Simulation summary

| Formula | Space group | Case | Theory | Result |
|---|---|---|---|---|
| ZnAu$_{2}$Y$_{3}$ | P4/mmm | - | hybrid DFT (HSE06) | density of states N(E) averaged over approximately E$_{F}$ ± 0.2 eV 0.444 states/eV per atom |
| AlCuCoHf | Pmm2 | lattice parameters set to TiCoCuAl values | DFT-PBEsol | density of states N(E) averaged over approximately E$_{F}$ ± 0.2 eV 0.587 states/eV per atom; mean Fermi speed 4.113 10⁵ m/s; free-carrier plasma energy averaged over all directions 5.030 eV; orientation-averaged ρλ product 9.333 10⁻¹⁶ Ω m² |
| Cu$_{3}$Nb | I4/mmm | - | DFT-PBEsol | density of states N(E) averaged over approximately E$_{F}$ ± 0.2 eV 0.375 states/eV per atom; mean Fermi speed 4.036 10⁵ m/s; G$_{Hill}$ 55.25 GPa; aggregate Young's modulus Y (VRH) 150.9 GPa; polycrystalline Poisson's ratio ν (Hill average) 0.366; polycrystalline longitudinal sound velocity 5.352 km s⁻¹ |
| Ir3Pd3Ge2Si | P-6 | - | r²SCAN+SOC | density of states N(E) averaged over approximately E$_{F}$ ± 0.2 eV 0.613 states/eV per atom |